Calculations on the band of the symmetric C-H stretch of CH3 bonded to Si (one mode per cell) at the reacting site before the step SiMe3* → SiMe2* + Me* (earlier: SiMe3(NMe2) dissociates at its bond to NMe2) on clean Ru(0001) surface (1.0 nm² per periodic cell) with DFT-PBEsol (remark: such values missed their lab check in r2SCAN+rVV10) yield a harmonic wavenumber of 2929 cm-1.
Calculations on an O atom (bonded to 1 In, 2 Ga and 1 Zn; 3.90 Å from the defect) at interstitial H (charge -1; as H on metal; nearest metals Zn at 1.7 Å, Zn at 2.0 Å, In at 2.4 Å, In at 2.8 Å and Ga at 3.6 Å) in amorphous mixed oxide of indium, gallium and zinc in the atomic proportions 2:3:1 with HSE06 on r²SCAN geometries (remark: such values missed their lab check; a learned potential made the glass; usually not the lowest form at this charge; includes a lasting rearrangement of the glass) yield a NQCC C_Q for ¹⁷O of 1.50 MHz.
With DFT-HSE06, we obtain for the complex formed by Mg replacing Ga and interstitial H in zincblende gallium monophosphide (charge -1, spin 1/2, about Cs symmetry, nucleus: Mg with 1 H at 2.13 Å and 4 P at 2.44 to 2.49 Å, part of the defect, 3.92 Å from the atom with the most spin) (remark: this charge is never the stable one; the isotropic part lacks core polarization) an isotropic HFCC of magnesium-25 of -6.93 MHz and a b(²⁵Mg) = (A∥ − a)/2 of -0.51 MHz.
With r²SCAN ΔSCF on r²SCAN+rVV10 geometries, we obtain for a C atom (bonded to 4 C; one of 2 alike) of intact adsorbed 2,2,6,6-tetramethyl-3,5-heptanedione (enol) on hydroxylated (-111) face of monoclinic-phase HfO2 bearing 2.3 terminal and 2.3 bridging OH groups per square nanometer (adsorbate coverage of 0.57 per nm²) (remark: its lab check passed, but had no case like this; at best metastable, as a reacted form is lower) a C 1s binding energy (referenced to the vacuum level of the adsorbate-free surface, calibrated to one measured line) of 290.84 eV.
With rev-vdW-DF2//r²SCAN+rVV10, we obtain for the reaction O-AlEt2* + H2O2 → O-AlEt(OEt)* + H2O (oxidant's insertion; following O-H* + AlEt3 → O-AlEt2* + C2H6; the grafted Al is bonded to one O and one OH of the surface) on α-Al2O3(0001), hydroxylated, 15.3 bridging OH groups/nm² (in-plane supercell area 1.37 nm²) (remark: not checked against measurements) an adsorption energy of the reactant before it reacts (negative values mean binding) of -0.82 eV, a reaction energy from separated reactants to separated products of -4.32 eV, an E_rxn with the gaseous product still adsorbed, relative to the separated reactants of -4.78 eV and a desorption energy of the gas-phase product of 0.46 eV.
With HSE06-D3(BJ)//r²SCAN+rVV10 with a CCSD(T) cluster correction, we obtain for the reaction O-H* + B(OMe)3 → O-B(OMe)2* + MeOH (first ligand exchange) on α-cristobalite SiO2(101) surface with 4.9 single silanol groups/nm² (A_cell = 1.63 nm²) (remark: not checked against measurements) a ΔE_ads of the pre-reaction complex (negative when bound) of -0.94 eV, a reaction energy from separated reactants to separated products of -0.43 eV, a net energy change for adsorption plus surface reaction, starting from separated reactants and excluding product desorption of -0.76 eV and an E_des of the gas-phase product of 0.33 eV.
Calculations on wurtzite AlN with Be on 16.7% of the cation sites and Si on 16.7% of the cation sites (stress-free, one quasi-random Al32Be8Si8N48 cell, lowest unconstrained path found for polarization reversal in 48 formula units) with DFT-r2SCAN (remark: not checked against measurements) yield a polarisation switching barrier of 75.9 meV per formula unit.
With r²SCAN with HSE06 band edges, we obtain for Ce replacing Ta in LiNbO3-type lithium metatantalate (optimal growth conditions for doping, Ce at -8.97 eV and Ta at -8.51 eV on a chemical-potential scale where the pure elements are 0) (remark: not checked against measurements) an E_f(q = +3, EF = E_VBM) of -0.08 eV, an E_f(q = +2, EF = E_VBM) of 1.13 eV, an E_f(q = +1, EF = E_VBM) of 1.99 eV, an E_f(q = -1, EF = E_VBM) of 4.26 eV, an E_f(q = -2, EF = E_VBM) of 8.60 eV and a midgap formation energy of 1.54 eV.
With HSE06 (partly with r²SCAN force constants) + T-matrix and Boltzmann transport, we obtain for Ba replacing In in IGZO (ZnInGaO4) (R3m) (ordered structure, charge state -1, phonon-carrier scattering neglected, defect concentration 1×10²⁰ cm⁻³, directionally averaged) (remark: the same calculation in r2SCAN missed its lab check on dopants that give free carriers; the defect's scattering is probably a little low; the real, disordered material conducts heat much less well) a lattice thermal conductivity at 300 K with defect scattering from force-constant changes only of 20.9 W/(m·K).
With DFT-r2SCAN, we obtain for one additional He atom incorporated in an amorphous Ta4N5 matrix (averaged over the simulated samples) (remark: not checked against measurements; a cell of the glass isn't fully settled; a learned potential made the glass) a zero-point correction to the solution energy at the most stable site (from He gas) of 0.07 eV.
Calculations on diffusion of interstitial Pd in bixbyite yttrium(III) oxide (path: the lowest for long-range travel, charge 0) with DFT-HSE06 (remark: a rival form or path lies close; not checked against measurements) yield an activation volume for migration (positive when the barrier increases with pressure) of -3.9 Å3, a dE_m/dε for in-plane biaxial strain, (001) plane (ε > 0 in tension, min. over orientations) of 25 meV/%, a highest slope of migration energy vs. tensile biaxial strain in the (001) plane among hop orientations of 57 meV/%, a minimum strain derivative of the migration barrier over orientations, uniaxial stress along [110] (tensile strain positive) of -17 meV/% and a highest change in migration barrier per unit tensile strain over all orientations, uniaxial stress along [110] of 44 meV/%.
With DFT-r2SCAN, we obtain for an O atom (bonded to 4 Zn; 3.07 Å from the defect) at interstitial H (charge +1; as a hydroxyl; nearest metals Zn at 2.4 Å, Zn at 2.6 Å, Zn at 2.6 Å, Zn at 2.8 Å and Zn at 2.9 Å) in indium zinc oxide (amorphous, 1 In per 5 Zn) (remark: such values missed their lab check; a learned potential made the glass; includes a lasting rearrangement of the glass) a NQCC C_Q for ¹⁷O of -1.60 MHz and an EFG asymmetry parameter η of 0.62.
With ωB97X-D3(BJ), we obtain for the gas-phase abstraction Al(CH3CH(CH3)O)(CH3)2 + O → Al(CH3CH(CH2)O)(CH3)2 + OH a transition-state entropy relative to the separated reactants at 298 K and 1 bar for the triplet pathway of -143.7 J/(mol K) and a vibrational zero-point energy of the triplet transition state relative to that of the isolated reactants of -14.1 kJ mol⁻¹.
With r²SCAN+rVV10, we obtain for the band of the torsion of CH3 bonded to Si (mixed with the skeletal bend at Si bonded to three C and O; 2 modes per cell) at the reacting site after the step O-H* + SiMe3(NMe2) → O-SiMe3* + HNMe2 on fully OH-covered Si-face 4H-SiC(0001) surface (one OH on each surface Si) (1.0 nm² per periodic cell) (remark: an idealized termination; the product may have lower forms; less sure, as it couples to atoms that were held) an intensity-weighted average harmonic wavenumber of 314 cm-1.
Calculations on N on Se's site next to a vacancy of Se in zinc-blende ZnSe (F-43m) (charge -1, atom: Zn with 1 N at 1.91 Å and 2 Se at 2.46 Å, 1.9 Å from the defect) with PBEsol ΔSCF on r²SCAN geometries (remark: such values missed their lab check, which had only other elements) yield an EB(Zn 2p) − EB(Zn 2p, perfect crystal) of -0.19 eV.
With PBEsol on HSE06 geometries, we obtain for Os on Mg's site in MgO (Fm-3m) (charge -1, spin 1/2, about D4h symmetry, nucleus: Mg with 6 O at 1.90 to 2.13 Å, 4.33 Å from the atom with the most spin, mean of 2 alike) a ²⁵Mg nuclear quadrupole coupling constant of -11.2 MHz and a net unpaired spin inside the atomic Voronoi polyhedron of 0.014 electrons.
Calculations on the product-side complex on the gas-phase silylation pathway from ZrF4 + SiH2Cl2 to Zr(SiHCl2)F3 + HF (total electron spin 0) with ωB97X-D3(BJ) yield a H-F bond distance (bond that forms during the reaction) of 0.98 Å and a MBO(H–F) for the bond formed during the reaction of 0.78.
With r²SCAN + Boltzmann transport, we obtain for LaCu2Si2 (I4/mmm) (remark: this method missed its lab check) an electron mean free path λ along a at 295 K, from the ρλ product and the phonon-limited resistivity of 12.5 nm, a c-axis electron mean free path at 295 K, ρλ/ρph of 11.0 nm, a current-weighted electron mean free path along the a axis at 295 K of 13.3 nm and a current-weighted electron mean free path along the c axis at 295 K of 12.0 nm.
Calculations on a short-circuited W(110)/Hf0.5Zr0.5O2(001)/W(110) capacitor with a polar Pca2_1 film (8 cation planes thick, ordered alloy, bcc W strained to fit the film, abrupt single-domain model, polarization counted from cubic fluorite, with 1 O removed for each outermost cation at its top interface, at the bottom electrode) with PBEsol with a finer k-mesh on r²SCAN+rVV10 geometries (remark: the same calculation in r2SCAN+rVV10 missed its lab check; includes any change in the interface's bonding) yield an n-type SBH difference between polarization states (away from minus toward the electrode) of -0.62 eV.
With rev-vdW-DF2, we obtain for the reaction Ru(EtCp)2* → Ru(EtCp)* + (EtCp)* on Al-terminated RuAl(100) precovered with 1.9 CH3CH(CH2)CH3 per nm² (1.61 nm² cell) (remark: this method missed its lab check on clean surfaces' barriers; the path may rise further; only an estimate, as no saddle converged) an Ea from the adsorbed reactant of 2.60 eV and an apparent activation barrier, referenced to the gas-phase reactant of 1.46 eV.
With rev-vdW-DF2, we obtain for the reaction IrCp(CO)2* → Ir(CO)2* + (Cp)* on Ir(111) precovered with 3.7 NH per nm² (slab cell with a surface area of 1.61 nm²) (remark: the layer has a lower arrangement that the search missed; the search may have missed a lower arrangement of the layer) a d(Ir–C) at the transition state for the bond being cleaved of 2.66 Å, a magnitude of the TS imaginary frequency with the slab atoms held fixed of 203 cm-1, a total net Bader charge of the adsorbed species in the TS geometry of -0.24 e and a zero-point energy contribution to the forward activation barrier of -0.05 eV.
Calculations on the reaction Al(acac)* → Al* + acac* on Al-terminated Ni2Al3(10-11) (acac: acetylacetonate) with r²SCAN+rVV10//rev-vdW-DF2 (remark: the same calculation in rev-vdW-DF2 missed its lab check) yield an Ea from the adsorbed reactant of 0.87 eV.
Calculations on the complex formed by a substitutional Se atom and interstitial Ni in c-elemental silicon (spin state with total moment 0 μB for defect charge +2 and 1 μB for defect charge +1) with DFT-r2SCAN (remark: such barriers missed their lab check, and real ones can be far lower) yield a Marcus barrier for electron capture in charge state +2 of 1.96 eV, a classical hole capture barrier at charge +1 from the configuration coordinate diagram of 0.04 eV and a Marcus barrier for hole capture in charge state +1 of 0.04 eV.
With DFT-HSE06, we obtain for Al replacing In near the interface of an amorphous Al2O3 layer on amorphous In3GaZn2O8 (interface 1, depth 0.1 Å into a-Al2O3, 5 oxygen neighbors) (remark: one site in one model; a metastable level; the glass itself may hold the carrier; involves a charge at which the stack's own anions bond to each other; this method missed its lab check; includes rebonding) an offset ΔQ of the potential energy minima in the configuration coordinate diagram, +2/+1 of 8.8 amu^½ Å.
Calculations on the reaction Cl(g) + H* → HCl(g) (abstraction by a radical) at a surface Sn atom next to Ge on H-covered Ge(001)-2×1 (2.56 nm² cell) with HSE06-D3(BJ)//r²SCAN+rVV10 with a CCSD(T) cluster correction (remark: not checked against measurements) yield a reaction energy from separated reactants to separated products of -1.62 eV, an E_rxn with the gaseous product still adsorbed, relative to the separated reactants of -1.81 eV and a desorption energy of the gas-phase product of 0.18 eV.
With LAK on r²SCAN geometries, we obtain for an O atom (bonded to 4 In at 2.19 to 2.41 Å) in amorphous mixed oxide of indium, gallium and zinc in the atomic proportions 2:1:2 (pristine structure from quench run 5) (remark: such values missed their lab check; a learned potential made the glass) a NQCC C_Q for ¹⁷O of -2.44 MHz.
Calculations on antipolar Pbca HfO2 co-doped with 12.5% Gd on the cation sublattice and 6.25% F on the anion sublattice (stress-free, Hf28Gd4O60F4 SQS supercell, one configuration) with r²SCAN+rVV10 (remark: not checked against measurements) yield a ΔE relative to the polar Pca2_1 phase of -14.3 meV per formula unit.
Calculations on cleavage through a sheet of Hf on Co sites in the (111) plane of CoSi2 (Fm-3m) (fluorite-type structure, 2.05 Hf per nm² or 1 per 4 primitive cells of the plane, neutral cell, cut between atomic planes 1.53 Å apart, with Si outermost on both sides) with DFT-r2SCAN (remark: not checked against measurements) yield a change in rigid work of separation per Hf atom relative to the pure crystal of -0.84 eV, a theoretical cohesive strength for rigid-block separation of 28.7 GPa and a relative change in maximum cleavage stress compared with the pristine crystal of -6.7 %.
Calculations on the complex formed by F replacing N and Sn replacing Ga in alpha-gallium mononitride (lowest-energy configuration for each charge state) with DFT-r2SCAN (remark: not checked against measurements) yield an Ω_rel for q = +1 with EF at the valence-band maximum of 11.5 Å3, a defect relaxation volume in charge state +1 at EF = E_CBM of 17.2 Å3, a dΔE_f/dε for (001) in-plane biaxial strain (positive in tension), q = +1, εF = 0 at the VBM of -251 meV/%, a lowest slope of formation energy vs. tensile strain among defect orientations, uniaxial stress along [100], charge +1, Fermi level at the valence band maximum of -95 meV/% and a maximum strain derivative of the defect formation energy over orientations, uniaxial tension along [100], charge state +1, Fermi level at the VBM of -65 meV/%.
Calculations on Ti GB diffusion in bcc Mo (along the Σ3(112)[1-10] STGB) with DFT-PBEsol (remark: the same calculation in r2SCAN missed its lab check) yield a solute segregation energy from the preferred site in bulk molybdenum (negative for binding) of 0.11 eV.
Calculations on an unsupported 10-cation-layer slab model of the (10-10) surface of α-Ga2O3 (corundum, R-3c) (orientation given for a 5.0 × 5.0 × 13.4 Å bulk cell, each surface carrying 7 adsorbed H2O per 67 Å²) with r²SCAN+rVV10 (remark: not checked against measurements; some molecules are loosely bound and turn easily; sensitive to the arrangement of H) yield a mean Bader charge of the cations in cation layer 1 from the higher-vacuum-level face of 1.98 e, a mean Bader charge of the cations in cation layer 2 from the higher-vacuum-level face of 1.98 e, a mean Bader charge of the cations in cation layer 3 from the higher-vacuum-level face of 1.98 e, a mean Bader charge of the cations in cation layer 4 from the higher-vacuum-level face of 1.98 e, a mean Bader charge of the cations in cation layer 5 from the higher-vacuum-level face of 1.98 e and a mean Bader charge of the cations in cation layer 6 from the higher-vacuum-level face of 1.98 e.
Calculations on the reaction of HF with SiF3–OSi(OH)3 (model compound for SiO2) that cleaves the Si–O linkage in aqueous solution (with 4 extra explicit water molecules and 1 M etchant, via an associative route) with r²SCAN-D4/SMD//B3LYP-D4 (remark: this method missed its lab check; the change with temperature is unreliable) yield a common logarithm of the transition-state theory (TST) rate per bond per second in 1 molar etchant at 80 °C of 8.9.